Calculated properties

At the r2SCAN level, K2AuTeO6 (C2/m) shows a ΔHf of -1.05 eV/atom.
According to r2SCAN, La2Rh4GaSi3 (P-4m2) has a ΔHf of -1.05 eV/atom.
At the r2SCAN level, LiAg2CuCl6 (P1) shows a ΔHf of -0.90 eV/atom.
According to r2SCAN, Zr9Mo4P (P63/mmc) has a ΔHf of -0.29 eV/atom.
At the r2SCAN+rVV10 level, C10H6Cl2N2S2 (P-1) shows a ΔHf of -0.03 eV/atom.
According to r2SCAN, Y4Ni3Al (Pmm2) has a ΔHf of -0.36 eV/atom.
At the r2SCAN+rVV10 level, BaPuCl4 (C2/c) shows a ΔHf of -2.69 eV/atom.
At the r2SCAN level, hR24-WB3 (R-3m) shows a ΔHf of -0.31 eV/atom.
According to r2SCAN, α-zinc pyrophosphate has a ΔHf of -2.19 eV/atom.
According to r2SCAN, Ca4In2Al (R-3m) has a ΔHf of -0.37 eV/atom.
According to r2SCAN+rVV10, C24H26N2O14Zn2 (P-1) has a ΔHf of -0.52 eV/atom.
According to r2SCAN+rVV10, C12H14N2O5 (P-1) has a ΔHf of -0.40 eV/atom.
At the r2SCAN level, SrPtGa2 (Cmcm) shows a ΔHf of -0.84 eV/atom.
According to r2SCAN+rVV10, CaLaCuTeSe2 (Cmcm) has a ΔHf of -1.63 eV/atom.
According to r2SCAN, Ba3PaO6 (R-3) has a ΔHf of -3.13 eV/atom.
At the r2SCAN level, Zr3Pt3Sb4 (I-43d) shows a ΔHf of -0.91 eV/atom.